Simulation summary

r2SCAN-D4//PBE0-D3(BJ) gives the gas-phase reaction Ge(NEt2)4 → Ge(NHEt)(NEt2)3 + C2H4 (remark: not checked against measurements) a single-step enthalpy barrier at 298 K of 258.6 kJ mol⁻¹.

HSE06 gives a Si dangling bond (backed by three C) near the interface of Al2O3 on 4H-SiC(0001) (0.9 Å into the 4H-SiC from interface 1, the Si face, (0001), of 4H-SiC against Al2O3, total charge +1, reaction: Si-H + H on an anion → bare Si + H2) (remark: one path at one site in one model; the end was held apart, and is no minimum; the H2 is bound to the site; this method missed its lab check) an energy of the final state relative to the neutral dangling bond alone, H2 in the gas and a hole at the valence edge of 4H-SiC of -1.48 eV.

r2SCAN+rVV10 gives the reaction Ga(CH3)3(g) + NH2* → NH(Ga(CH3)2)* + CH4(g) (exchange with a surface group; the two bonds swap partners) at a surface Al atom on AlN(0001) with H background coverage around the reaction site (H on three top atoms in four, a neighbouring Al bears H, 1.00 nm² cell) (remark: not checked against measurements; a lower path may exist; the surface rearranged as it relaxed) an activation energy from the adsorbed state of 1.41 eV, a transition-state energy relative to the separated reactants of 0.87 eV, an energy barrier of the reverse surface reaction, from adsorbed products of 2.75 eV and a max(Ej − Ei) over all states i and later states j of the reaction path, including the desorbed state of 1.41 eV.

PBEsol + Boltzmann transport with a constant mean free path predicts that TaPt₃ (space group Pmmn) (r2SCAN structure, axes a < c < b) (remark: not checked against measurements) has a transverse orbital magnetoresistance ratio averaged over three axes for field times mean free path of 100 T nm of 1.3 %, a transverse orbital magnetoresistance ratio averaged over three axes for field times mean free path of 1000 T nm of 38 %, a longitudinal orbital magnetoresistance Δρ/ρ at Bℓ = 100 T nm, averaged over three axes of 0.58 % and a longitudinal orbital magnetoresistance Δρ/ρ at Bℓ = 1000 T nm, averaged over three axes of 13 %.

r2SCAN + Boltzmann transport with electron-phonon scattering gives HfNi₃ (space group P6₃/mmc) (remark: this method missed its lab check on Hall coefficients for a constant mean free path; so anisotropic that a polycrystal's value can lie far from the mean) an ordinary Hall coefficient R0 at 295 K in a weak field parallel to a (negative for electron-like carriers) of 29.4 ×10⁻¹⁰ m³/C, a weak-field ordinary Hall constant at 295 K for a c-axis field (positive if hole-like) of 68.8 ×10⁻¹⁰ m³/C, a directional mean of the ordinary Hall coefficient for ωcτ ≪ 1 at 295 K (RH < 0 for electrons) of 42.5 ×10⁻¹⁰ m³/C and a phonon-limited μH at 295 K (from directional averages) of 240 cm²/(V s).

r2SCAN+rVV10 with spin–orbit coupling gives an in-layer tungsten interstitial in freestanding single-layer 2H-WSe₂ biaxially compressed by 2% (remark: the same atoms are lower as another defect; such values missed their lab check) a (0/-1) thermodynamic transition level above the valence band edge of 1.62 eV, a (0/-1) thermodynamic transition level below the conduction band edge of -0.20 eV, an ε(0/-1) − E_vac of -3.40 eV, a (-1/-2) thermodynamic transition level above the valence band edge of 2.10 eV, a (-1/-2) thermodynamic transition level below the conduction band edge of -0.68 eV and an ε(-1/-2) − E_vac of -2.92 eV.

ωB97X-D3(BJ) gives the transition state of the gas-phase silylation InCp + SiH4 → In(SiH3) + CpH (singlet path) an absolute value of the imaginary frequency of 1445 cm^-1 and an overall charge on the first reactant's atoms by Hirshfeld (stockholder) partitioning of 0.12 e.

r2SCAN on HSE06 geometries gives Ti on a lattice site (Ti_Si) in diamond cubic Si (space group Fd-3m) (charge -1, spin 1/2, about D2d symmetry, nucleus: Si with 4 Si at 2.36 Å, 6.66 Å from the atom with the most spin, mean of 8 alike) (remark: sensitive to the k-mesh; rough, as it's sensitive to the k-mesh; the isotropic part lacks core polarization) a ²⁹Si Fermi contact term of -5.26 MHz and a ²⁹Si dipolar hyperfine coupling T (A∥ = a_iso + 2T) of -0.08 MHz.

r2SCAN+rVV10 gives an unsupported (100) nanosheet comprising 6 cationic layers of antipolar Pbca-HfO₂ (indexed on a 10.0 × 5.2 × 5.0 Å cell, with 2 HCl taken up on each face per 26 Å² cell) (remark: the same calculation in HSE06 missed its lab check; sensitive to the arrangement of H; the k-mesh can miss a band edge) an average bulk-referenced IP of the two surfaces of 8.88 eV.

B2GP-PLYP-D3(BJ)//ωB97X-D3(BJ) gives the gas-phase ion-pair formation e⁻ + HfCl2(NMe2) → HfCl(NMe2)⁺ + Cl⁻ + e⁻ (remark: not checked against measurements) a thermochemical onset at 0 K of 8.19 eV.

PBEsol + Boltzmann transport with a constant mean free path predicts that ScNi₂Si₂ (space group I4/mmm) (r2SCAN structure) (remark: the same calculation in r2SCAN missed its lab check) has an apparent carrier concentration from the magnitude of the mean Hall coefficient at 295 K of 10.0 ×10²² cm⁻³ and a 295 K Hall mobility per nm of MFP of 0.687 cm²/(V s).

HSE06 + a hydrogenic model with r2SCAN's band mass predicts that P incorporated on the In sublattice (P_In) in wurtzite InN (remark: an unsure finite-size correction; this method missed its lab check) has a (+2/+1) thermodynamic transition level above the valence band edge of 0.66 eV, a (+2/+1) thermodynamic transition level below the conduction band edge of 0.02 eV, a (+1/0) thermodynamic transition level above the valence band edge of 0.68 eV and a (+1/0) thermodynamic transition level below the conduction band edge of 0.00 eV.

r2SCAN+rVV10//rev-vdW-DF2 predicts that the reaction SiH2Cl* → SiH2* + Cl* on Co/Si-terminated CoSi2(110) (remark: not checked against measurements) has a ΔrE for separately adsorbed species of -0.08 eV.

r²SCAN predicts that an O atom (bonded to 1 In and 3 Zn; 2.86 Å from the defect) at interstitial H (charge -1; as a hydroxyl; nearest metals Ga at 2.3 Å, Ga at 2.3 Å, Zn at 2.4 Å, Zn at 2.5 Å and In at 3.2 Å) in a-InGaZnO₄ (cooling rate 270 K/ps) (remark: not checked against measurements; a learned potential made the glass; metals trap two of the electrons, and in HSE06 such forms are almost never as stable as charge +1; includes a lasting rearrangement of the glass; without the cell's charged background, about 0.2 eV higher per unit of positive charge; with the core hole its sign may differ) has an O 1s XPS binding energy shift (initial-state approximation) referenced to the mean of all O sites in the defect-free film of 0.33 eV and a ΔEB(O 1s, initial state) with respect to the same site in the defect-free cell of 0.16 eV.

ωB97X-D3(BJ) gives gaseous GaH(OMe)⁻ (singlet, anion of: hydrido(methoxo)gallium) a distance from the gallium centre to a ligand hydrogen atom of 1.743 angstrom, a distance between Ga and O of 1.905 angstrom and a H-Ga-O bond angle of 95 degrees.

a collision-limit estimate on ωB97M-V//PBE0-D3(BJ) gives the gas-phase reaction Mg(iPr-amd)2 → Mg(iPr-amd) + iPr-amd (iPr-amd: N,N'-diisopropylacetamidinato) (remark: not checked against measurements) a log10 of an upper bound on the high-pressure rate constant in s⁻¹ at 200 °C of -28.7, a log10 of an upper bound on the high-pressure rate constant in s⁻¹ at 300 °C of -20.0 and a log10 of an upper bound on the high-pressure rate constant in s⁻¹ at 400 °C of -13.8.

B2GP-PLYP-D3(BJ)//ωB97X-D3(BJ) gives the gas-phase dissociative ionization e⁻ + GeMe3(OAc) → GeMe3⁺ + OAc + 2 e⁻ (remark: not checked against measurements) a thermochemical onset at 0 K of 10.72 eV.

r2SCAN+rVV10 predicts that the band of the scissor of NH2 bonded to Si (4 modes per cell) at the reacting site after the step Mo(CO)6 → Mo(CO)5* + CO on β-Si3N4(0001) with 6.0 NH2 and 6.0 NH per nm² (1.5 nm² cell) (remark: such values missed their lab check in r2SCAN+rVV10; the product may have lower forms) has an intensity-weighted band center in the harmonic approximation of 1546 cm^-1 and a harmonic wavenumber ν̃ of the deuterated analogue (D instead of H) of 1148 cm^-1.

ωB97M-V//ωB97X-D3(BJ) gives the gas-phase dissociative electron attachment e⁻ + WO(OMe)2 → WO(OMe) + OCH3⁻ (remark: not checked against measurements) a thermochemical onset at 0 K of 3.45 eV.

HISS predicts that O vacancy with added H near the amorphous HfO₂/amorphous InGa₃Zn₂O₈ interface (0.7 Å into the amorphous InGa3Zn2O8 from interface 1) (remark: one site in one model; one charge is only metastable; the passivant doesn't stay bonded at the defect; its depth differs with its charge; the same calculation in HSE06 missed its lab check) has an ε(+3/+2) − E_VBM, a-InGa₃Zn₂O₈ of 5.10 eV.

r2SCAN+rVV10 predicts that the tetragonal P42/nmc phase of ZrO₂ with La (6.25% of cation sites) and Y (6.25% of cation sites), charge-balanced by vacancies on 3.12% of the O sublattice (stress-free, one quasi-random Zr28La2Y2O62 cell) (remark: not checked against measurements) has a one third of the trace of the optical dielectric tensor of 4.98.

transition-state theory on rev-vdW-DF2//r2SCAN+rVV10 gives the reaction RuO4 → RuO3* + O* at a full inhibitor layer of butylphosphonic acid (bound by BuPO3H2 → PC4H10O3* + ½ H2; 5.4 per nm²) on bare copper(111) (1.48 nm² cell, gas at 10 Pa) (remark: not checked against measurements; a higher saddle may lie on the way; from a constrained structure, not a true saddle; the adsorbed precursor is ionized, so this holds only at about one per cell; the inhibitors move aside, over an unknown barrier; with estimated vibrations) a log10(k/s⁻¹) from the adsorbed state at 250 °C of -11.9.

PBEsol + Boltzmann transport with a constant relaxation time gives Rh₃Tl₂S₂ (space group R-3m) (r2SCAN structure) (remark: the same calculation in r2SCAN missed its lab check on Hall coefficients for a constant mean free path) an ordinary Hall coefficient R0 at 295 K in a weak field parallel to a (negative for electron-like carriers) of 5.50 ×10⁻¹⁰ m³/C, a weak-field ordinary Hall constant at 295 K for a c-axis field (positive if hole-like) of 9.63 ×10⁻¹⁰ m³/C and a directional mean of the ordinary Hall coefficient for ωcτ ≪ 1 at 295 K (RH < 0 for electrons) of 6.88 ×10⁻¹⁰ m³/C.

PBEsol predicts that rutile TiO2 with 1 Er for Ti and 1 Ta for Ti in 8 formula units (lowest arrangement found, stress-free, space group Cm, the ideal rutile cell's axes a ≤ b) (remark: not checked against measurements; undoped rutile TiO2 comes out much too soft; includes local shifts around the defects) has a mean polar off-centring of titanium along the a axis of 0.034 angstrom, an average polar shift of Ti in the b direction of 0.034 angstrom and a mean Ti polar displacement along the c axis of 0.008 angstrom.